Calculated properties

Compound; Space group; Functional; Work function Φ [eV]
(1 3 1)-oriented ZrIr surface; Cmcm, no. 63; r2SCAN; 4.08
(202̄1)-oriented BaPd₃Au₂ surface; P6/mmm, no. 191; r2SCAN; 3.80